Simulation summary

With PBEsol ΔSCF on r²SCAN+rVV10 geometries, we obtain for a surface Cu atom (bonded to 8 Cu, and to N of the adsorbate; 0.1 Å above the adsorbate-free surface's top heavy atom; one of 3 alike) beside intact adsorbed N2O on adsorbate-free Cu(100) (θ = 0.99 nm⁻²) (remark: at best metastable, as a reacted form is lower) a binding energy of the Cu 2p3/2 photoemission line (zero at the Fermi level, calibrated using one measured line) of 932.46 eV and a Cu 2p3/2 relative binding energy (substrate line set to zero) of -0.35 eV.